First-principles data

CuF<sub>6</sub>K<sub>2</sub>Pd (I4/mmm) | r²SCAN+U | fluorine 2p occupation number per atom: 5.7 | fluorine 2p band centre (filled states only, valence band top at zero): -3.97 eV
Pd<sub>3</sub>PtY<sub>4</sub> (Pmm2) | r²SCAN | yttrium 4d occupation number per atom: 1.9 | Y 4d-band center vs. E<sub>F</sub> (occupied states): -2.36 eV | palladium 4d occupation number per atom: 9.3 | Pd 4d-band center vs. E<sub>F</sub> (occupied states): -3.39 eV | platinum 5d occupation number per atom: 9.0 | Pt 5d-band center vs. E<sub>F</sub> (occupied states): -3.48 eV
Tl3CeY2Te6 (C2/m) | r²SCAN+rVV10 | yttrium 4d occupation number per atom: 1.8 | tellurium 5s occupation number per atom: 1.7 | tellurium 5s band centre (filled states only, valence band top at zero): -11.01 eV | tellurium 5p occupation number per atom: 4.5 | tellurium 5p band centre (filled states only, valence band top at zero): -2.50 eV
Rh2ZnSn (Fm-3m) | r²SCAN | rhodium 4d occupation number per atom: 8.6 | Rh 4d-band center vs. E<sub>F</sub> (occupied states): -3.00 eV | zinc 3d occupation number per atom: 10 | Zn 3d-band center vs. E<sub>F</sub> (occupied states): -7.84 eV | tin 5s occupation number per atom: 1.3 | Sn 5s-band center vs. E<sub>F</sub> (occupied states): -9.19 eV
O<sub>13</sub>Sb<sub>6</sub> (P2<sub>1</sub>/m) | r²SCAN | antimony 5s occupation number per atom: 1.0 | antimony 5s band centre (filled states only, valence band top at zero): -7.59 eV | antimony 5p occupation number per atom: 1.2 | antimony 5p band centre (filled states only, valence band top at zero): -4.98 eV | oxygen 2p occupation number per atom: 5.0 | oxygen 2p band centre (filled states only, valence band top at zero): -3.16 eV
BaPuO4 (Pbcm) | r²SCAN+U | oxygen 2p occupation number per atom: 4.6 | oxygen 2p band centre (filled states only, valence band top at zero): -2.69 eV
Cu<sub>2</sub>S<sub>2</sub>Se<sub>2</sub>SnZn (Fmm2) | r²SCAN | copper 3d occupation number per atom: 9.8 | copper 3d band centre (filled states only, valence band top at zero): -1.96 eV | zinc 3d occupation number per atom: 10 | zinc 3d band centre (filled states only, valence band top at zero): -7.47 eV | tin 5s occupation number per atom: 1.3 | tin 5s band centre (filled states only, valence band top at zero): -8.93 eV
AlAuSn (P4/nmm) | r²SCAN | gold 5d occupation number per atom: 9.5 | Au 5d-band center vs. E<sub>F</sub> (occupied states): -5.94 eV | aluminum 3p occupation number per atom: 2.2 | Al 3p-band center vs. E<sub>F</sub> (occupied states): -4.97 eV | tin 5s occupation number per atom: 1.7 | Sn 5s-band center vs. E<sub>F</sub> (occupied states): -6.71 eV
Cl<sub>6</sub>K<sub>2</sub>RuTl (P-1) | r²SCAN+rVV10 | potassium 3p occupation number per atom: 6.0 | potassium 3p band centre (filled states only, valence band top at zero): -13.23 eV | thallium 6s occupation number per atom: 1.9 | thallium 6s band centre (filled states only, valence band top at zero): -4.21 eV | thallium 6p occupation number per atom: 0.8 | ruthenium 4d occupation number per atom: 6.6
GeRh<sub>2</sub>SiSr (P4/nmm) | r²SCAN | silicon 3p occupation number per atom: 2.9 | Si 3p-band center vs. E<sub>F</sub> (occupied states): -3.66 eV
Ba<sub>3</sub>O<sub>9</sub>Te<sub>2</sub> (R-3c) | r²SCAN | oxygen 2p occupation number per atom: 5.1 | oxygen 2p band centre (filled states only, valence band top at zero): -1.83 eV
Al<sub>3</sub>ScTh<sub>2</sub> (P6<sub>3</sub>/mmc) | r²SCAN | aluminum 3p occupation number per atom: 2.1 | Al 3p-band center vs. E<sub>F</sub> (occupied states): -2.44 eV
La3Ni2 (R-3c) | r²SCAN | lanthanum 5d occupation number per atom: 2.3 | La 5d-band center vs. E<sub>F</sub> (occupied states): -1.67 eV | lanthanum 4f occupation number per atom: 0.2 | La 4f-band center vs. E<sub>F</sub> (occupied states): -1.51 eV | nickel 3d occupation number per atom: 8.8 | Ni 3d-band center vs. E<sub>F</sub> (occupied states): -2.10 eV
Co<sub>2</sub>Ge<sub>2</sub>Y (I4/mmm) | r²SCAN | yttrium 4d occupation number per atom: 2.1 | Y 4d-band center vs. E<sub>F</sub> (occupied states): -2.80 eV | cobalt 3d occupation number per atom: 8.0 | Co 3d-band center vs. E<sub>F</sub> (occupied states): -1.92 eV | germanium 4s occupation number per atom: 1.4 | Ge 4s-band center vs. E<sub>F</sub> (occupied states): -9.43 eV
InSeY<sub>2</sub> (R-3m) | r²SCAN+rVV10 | yttrium 4d occupation number per atom: 2.1 | Y 4d-band center vs. E<sub>F</sub> (occupied states): -2.67 eV | indium 5s occupation number per atom: 1.2 | In 5s-band center vs. E<sub>F</sub> (occupied states): -5.48 eV | indium 5p occupation number per atom: 2.3 | In 5p-band center vs. E<sub>F</sub> (occupied states): -1.63 eV
Ba<sub>3</sub>CuSn<sub>3</sub> (C2/m) | r²SCAN | barium 5p occupation number per atom: 6.0 | Ba 5p-band center vs. E<sub>F</sub> (occupied states): -13.86 eV | copper 3d occupation number per atom: 9.8 | Cu 3d-band center vs. E<sub>F</sub> (occupied states): -2.49 eV | tin 5s occupation number per atom: 1.6 | Sn 5s-band center vs. E<sub>F</sub> (occupied states): -6.89 eV